First-principles data

Crystal	Symmetry	Case	Method	Remark	Result
TaMoN2	P63/mmc	-	DFT-PBE	doubtful: the cell's symmetry or starting geometry may have kept it from a lower structure	a-axis length 2.906 Å; length of lattice vector c 11.50 Å
Ga3AsSb2	P3m1	Ge substituting for Ga (next to 4 Sb), 1 in 12	DFT-PBE	-	a-axis length 4.307 Å; length of lattice vector c 10.56 Å; average of the 4 shortest interatomic distances from the doping site 2.712 Å; per-atom volume change ΔV/V0 1.111 %
AlOs2Ta	#225	-	DFT-PBEsol	-	a-axis length 6.172 Å
strontium hydride fluoride	#119	Se substituting for F (Se_F), under +0.75% of biaxial strain in the (001) plane, 1 in 8	DFT-PBEsol	-	a-axis length 4.112 Å; length of lattice vector c 6.024 Å; average of the 4 shortest interatomic distances from the doping site 2.757 Å; per-atom volume change ΔV/V0 5.161 %